Simulation summary

compound & space group & system & measured & theory & remark & result \\
\hline
ZnHgMg$_{2}$S$_{4}$ & P3m1, #156 & - & - & TPSS & - & average electron effective mass 0.19 mₑ \\
SnZnAg$_{2}$STe$_{3}$ & Cm, #8 & +2% biaxial strain in the (001) plane, other dimensions held & - & WC & - & theoretical band gap 0.00 eV \\
Pd$_{6}$MnTa & P4/mmm, #123 & - & - & rVV10 & - & mean atomic volume 15.7 Å³/atom \\
Sr$_{9}$Te$_{2}$SeC$_{9}$ & P$\bar{6}$2m, #189 & - & - & DFT (PBEsol) & - & mean atomic volume 23.1 Å³/atom \\
C4H5N3O2 & P1 & +2% uniaxial strain along [010], other dimensions held & - & DFT-LDA & - & theoretical minimum direct energy gap 2.319 eV \\
C$_{6}$H$_{14}$N$_{4}$O$_{6}$ & P2$_{1}$/c, #14 & +4.5% biaxial strain in the (100) plane & - & DFT-LDA & doubtful & average electron effective mass 8.91 mₑ \\
Sn5SSe3Te & I4mm & - & - & HSE06 hybrid DFT & - & theoretical minimum direct energy gap 0.393 eV \\
C$_{14}$H$_{16}$Cu$_{2}$N$_{8}$S$_{4}$ & P$\bar{1}$, #2 & at 1 GPa & - & CHGNet 0.3.0+D3(BJ) (machine-learned potential) & - & lowest q = 0 optical phonon frequency ν$_{opt}$ (minus sign if imaginary) 43.66 cm⁻¹ \\
C$_{28}$H$_{15}$N$_{5}$ & P$\bar{1}$, #2 & at 1 GPa & - & rVV10 & - & maximum distance from N to its first-shell neighbors 1.170 Å; relative volume variation -6.140 % \\
ZrW$_{3}$S$_{7}$Te & P3m1, #156 & - & - & rev-vdW-DF2 & - & mean atomic volume 19.8 Å³/atom \\
ordered InSe$_{0.5}$S$_{0.5}$ & P$\bar{6}$m2, #187 & - & - & GW (G0W0 from PBE) & - & theoretical band gap 1.21 eV \\
Au$_{3}$Y$_{2}$Si & Pmm2, #25 & +1.5% biaxial strain in the (100) plane, other dimensions held & - & r2SCAN meta-GGA & - & DOS near E$_{F}$ (about ±0.2 eV) 0.421 states/eV per atom; average in-plane normal stress (+ tensile, − compressive) 4.497 GPa \\
CdUBa$_{2}$O$_{6}$ & Fm$\bar{3}$m, #225 & - & - & r2SCAN meta-GGA & doubtful & reciprocal of the direction-averaged inverse hole effective mass 1.160 mₑ \\
GaV$_{3}$C$_{2}$ & P6$_{3}$/mmc, #194 & - & - & DFT (PBEsol) & - & DOS near E$_{F}$ (about ±0.4 eV) 0.519 states/eV per atom \\
Ti$_{5}$N$_{4}$ & R$\bar{3}$m, #166 & on the lattice of Hf5N4 & - & r2SCAN meta-GGA & - & theoretical band gap 0.00 eV \\
orthorhombic perovskite lanthanum orthochromite & - & - & ordered moment = 2.8 μB (perovskite, for Cr) & LAK & not the ground state & highest spin moment of any atom 2.800 Bohr magnetons \\
AlNi$_{4}$Zr$_{5}$ & P4/m, #83 & - & - & DFT-LDA & - & DOS near E$_{F}$ (about ±0.2 eV) 0.711 states/eV per atom \\
HgSr$_{2}$AsSb & Cmc2$_{1}$, #36 & - & - & PET-OMAD-S (machine-learned potential) & - & mean atomic volume 30.1 Å³/atom \\
ZnBaO$_{2}$ & P3$_{1}$21, #152 & - & - & DSH & - & theoretical band gap 5.14 eV \\
Mg$_{5}$CaSe$_{6}$ & C2/m, #12 & - & - & DFT (PBEsol) & without LO-TO splitting & highest Γ-point phonon frequency 315 cm⁻¹ \\
MnIrO4 & P2/m & +1% biaxial strain in the (100) plane & - & rVV10 & - & magnetic moment 0.36 Bohr magnetons per atom \\
SnCoTiLi & F$\bar{4}$3m, #216 & on the lattice of LiTiRhSn & - & PET-OMat-S (machine-learned potential) & - & bulk modulus B$_{0}$ 82 GPa \\
TiAl$_{2}$O$_{5}$ & Pnnm, #58 & at 5 GPa & - & rigid-ion Morse (force field) & - & mean atomic volume 11.3 Å³/atom \\
Sn$_{4}$HfS$_{8}$Se$_{2}$ & C2/m, #12 & - & - & r²SCAN+D3(BJ) & - & average electron effective mass 0.96 mₑ \\